Simulation summary

Task: estimate the r2SCAN result for CaSc3Se4 (Cmmm, #65).
Answer: bulk modulus 77 GPa

Q: What does r2SCAN give for HfTiAgAu (P4mm, #99)?
A: The bulk modulus is 133 GPa.

Task: estimate the r2SCAN result for CaNi2Zn10 (Fmmm, #69).
Answer: bulk modulus 94 GPa

Q: What does r2SCAN give for Hf4C3S (R-3m)?
A: The bulk modulus is 201 GPa.